Computed values

We ran r²SCAN on the P_{O} defect (site 1 of 6) in LaGd₃O₆ (space group Pm) (sublattice concentration 1/18) and found that its net spin magnetic moment per cell is 64 μB and its largest local magnetic moment (spin contribution) is 6.867 μB. When the Ge_{P} defect (site 1 of 2) in LaYP₂O₈ (space group I4̄m2) (Ge doping level: 16.7%) is calculated with GGA-PBEsol (remark: doubtful: the moment doesn't fit the electron count, so bands are partly filled on this k-mesh), the net spin magnetic moment per cell is 0.780 μB and the largest local magnetic moment (spin contribution) is 0.098 μB. When the Nᵢ⁰ defect in wurtzite BN (36 atoms/cell) is calculated with GGA-PBE, the net spin magnetic moment per cell is 1 μB and the largest local magnetic moment (spin contribution) is 0.516 μB. We ran r²SCAN on the Nᵢ⁰ defect in ScGaAlN₃ (space group P3m1) (36 atoms/cell) and found that its net spin magnetic moment per cell is 1 μB and its largest local magnetic moment (spin contribution) is 0.439 μB. When Zr substituting for Sr in Ba2SrPbO (space group P4/mmm) (under +3.6% of biaxial strain in the (001) plane, 16.7% Zr) is calculated with RPBE (remark: doubtful: the moment doesn't fit the electron count, so bands are partly filled on this k-mesh), the net spin magnetic moment per cell is 1.493 μB and the largest local magnetic moment (spin contribution) is 1.030 μB. When the V_{Sc}⁰ defect in ordered Ga₀.₂₅Sc₀.₇₅N (space group P4̄3m) (32 atoms/cell) is calculated with r²SCAN, the net spin magnetic moment per cell is 3 μB and the largest local magnetic moment (spin contribution) is 0.461 μB. We ran vdW-DF-cx on the P_{Te} defect in MgTe (space group Cmc2₁) (1-in-16 doping, with +1.5% equibiaxial strain parallel to (101̄0)) (remark: doubtful: the moment doesn't fit the electron count, so bands are partly filled on this k-mesh) and found that its net spin magnetic moment per cell is 0.750 μB and its largest local magnetic moment (spin contribution) is 0.306 μB. When C substituting for N (site 1 of 6) in In2AlN3 (space group P3m1) (16.7% C) is calculated with GGA-PBEsol (remark: doubtful), the net spin magnetic moment per cell is 0.279 μB and the largest local magnetic moment (spin contribution) is 0.122 μB. When the V_{Mg}⁰ defect in normal spinel Mg₂TiO₄ (space group Fd3̄m) (28 atoms/cell) is calculated with r²SCAN, the net spin magnetic moment per cell is 2 μB and the largest local magnetic moment (spin contribution) is 0.327 μB. We ran r²SCAN on the B_{C} defect in minrecordite CaZnC₂O₆ (sublattice concentration 1/8) and found that its net spin magnetic moment per cell is 1 μB and its largest local magnetic moment (spin contribution) is 0.166 μB. When the Sb_{S} defect (site 1 of 4) in Zn₃S₂Se (space group Cm) (Sb doping level: 12.5%) is calculated with GGA-PBEsol (remark: doubtful), the net spin magnetic moment per cell is 0.113 μB and the largest local magnetic moment (spin contribution) is 0.027 μB. We ran BLYP on the N_{O} defect (site 1 of 5) in TaNbO₅ (space group Pmc2₁) (N doping level: 10%) and found that its net spin magnetic moment per cell is 1 μB and its largest local magnetic moment (spin contribution) is 0.538 μB. When the V_{Ge}⁰ defect (site 1 of 4) in Ge₄S₂SeTe (space group Pm) (32 atoms/cell) is calculated with rVV10 (remark: doubtful: the moment doesn't fit the electron count, so bands are partly filled on this k-mesh), the net spin magnetic moment per cell is 0.667 μB and the largest local magnetic moment (spin contribution) is 0.127 μB. We ran RPBE on the Zn_{Ga} defect in ordered Ga₀.₅Al₁.₅O₃ (space group R3) (sublattice concentration 1/4) (remark: doubtful: a missing or small moment may come from starting with too little spin, or none) and found that its net spin magnetic moment per cell is 0.000 μB and its largest local magnetic moment (spin contribution) is 0.000 μB. When a neutral Sb vacancy in In2AlAs2Sb (space group P3m1) (24-atom cell) is calculated with HSE (remark: doubtful), the net spin magnetic moment per cell is 0.500 μB and the largest local magnetic moment (spin contribution) is 0.057 μB. We ran GGA-PBEsol on the Si_{P} defect (site 1 of 4) in ordered InP₀.₈As₀.₂ (space group R3m) (sublattice concentration 1/16) (remark: doubtful) and found that its net spin magnetic moment per cell is 0.480 μB and its largest local magnetic moment (spin contribution) is 0.046 μB.